Simulation summary

1. bare silicon (100) with p(2×2) dimer buckling, one impact of a neutral 35 eV Ar atom, normal incidence, aimed at a point 0.1 Å from the middle of the widest gap between the top atoms, trajectory passing 2.00 Å from a Si atom 1.4 Å below the top and 0.10 Å from a Si atom 2.7 Å below the top, slab at 0 K, at peak force on the projectile: RPBE on r2SCAN geometries (remark: not checked against measurements; one trajectory, not a mean) PE vs. resting slab + distant projectile 18.39 eV